| Crystal | Space group | Theory | Result | measured |
|---|---|---|---|---|
| YbH6P3O6 | C2/m | r2SCAN+rVV10 | average partial charge on ytterbium by Bader partitioning 2.30 e; average partial charge on hydrogen by Bader partitioning -0.56 e; average partial charge on phosphorus by Bader partitioning 3.44 e; average partial charge on oxygen by Bader partitioning -1.54 e | - |
| UNaF5 | P2_1/c | r2SCAN+U | U 6d orbital occupancy per atom 1.1; normalized first moment of the occupied U 6d projected density of states about the VBM -5.67 eV; U 5f orbital occupancy per atom 2.7; normalized first moment of the occupied U 5f projected density of states about the VBM -1.26 eV; F 2p orbital occupancy per atom 5.5; normalized first moment of the occupied F 2p projected density of states about the VBM -4.94 eV | - |
| PuMnBa3S6 | R-3c | r2SCAN+rVV10 | ρλ product along the least favorable axis 398 ×10⁻¹⁶ Ω m²; transport spin polarization 100 % | - |
| TlRb3F7 | Cm | r2SCAN meta-GGA | theoretical Eg (insulating spin channel) 4.67 eV | - |
| KMo3S3 | P63/m | r2SCAN meta-GGA | ε″ (interband, 3 eV) 15; ε″ (interband, 5 eV) 8.2 | - |
| RuCa6N5 | Cmcm | r2SCAN meta-GGA | valence-band separation Ev1 − Ev2 within the VBM spin channel 0.24 eV | - |
| ε-gallium telluride | - | r2SCAN+rVV10 | formation energy -0.4 eV atom⁻¹ | GaTe (C2/m): formation enthalpy -78.8 kJ/mol (298 K, calorimetry) |
| V2Co2Zn | P4/mbm | r2SCAN meta-GGA | bare Drude plasma energy 2.50 eV; minimum unscreened plasma energy over polarizations 2.20 eV; energy of the lowest-lying plasmon 15.81 eV; solar absorptance αs (opaque) 39 %; luminous transmittance T_lum for a 10 nm thin film 13 %; width of the hyperbolic frequency range 0.00 eV | - |
| C10H5BrO3 | P-1 | r2SCAN+rVV10 | Br 4p orbital occupancy per atom 5.0; normalized first moment of the occupied Br 4p projected density of states about the VBM -1.99 eV | - |
| TiFeTl2O6 | R3 | r2SCAN+U | free-carrier plasma frequency 1.01 eV; square root of the mean-square Fermi velocity 1.79 ×10⁵ m/s; ρ0λ product 104 ×10⁻¹⁶ Ω m²; smallest intraband plasma frequency 0.85 eV; maximum plasma frequency 1.28 eV; product of resistivity and electron mean free path along the most favourable axis 97.2 ×10⁻¹⁶ Ω m² | - |
| Hf6CO | C2/m | r2SCAN meta-GGA | partial DOS of Hf 5d states at EF per eV and Hf atom 0.61; partial DOS of C 2p states at EF per eV and C atom 0.12; partial DOS of O 2p states at EF per eV and O atom 0.039 | - |
| AmLiCs2Cl6 | Fm-3m | r2SCAN+rVV10 | normalized first moment of the occupied Cl 3p projected density of states about the VBM -2.58 eV | - |